Simulation summary

Q: What does PBEsol give for the (110) surface of La2OSe2 [Cmc21] (16.1 Å film)?
A: The average nearest-neighbour interatomic distance is 2.549 Å, the film thickness measured between the outermost atomic centers is 16.08 Å and the smallest interatomic separation is 2.144 Å.

Q: What does r²SCAN give for a (010)-oriented monoclinic BaSn5Te6 surface [C2/m] (13.6 Å slab)?
A: The average nearest-neighbour interatomic distance is 3.021 Å, the film thickness measured between the outermost atomic centers is 11.90 Å and the smallest interatomic separation is 2.908 Å.

Q: What does r²SCAN give for a (100)-oriented monoclinic PdAgO2 surface [C2/m] (11.5 Å slab)?
A: The average nearest-neighbour interatomic distance is 2.063 Å, the film thickness measured between the outermost atomic centers is 10.08 Å and the smallest interatomic separation is 1.984 Å.

Q: What does r²SCAN give for the (110) surface of Y2CuGa [Fm-3m] (4.9 Å film)?
A: The average nearest-neighbour interatomic distance is 2.831 Å, the film thickness measured between the outermost atomic centers is 2.596 Å and the smallest interatomic separation is 2.755 Å.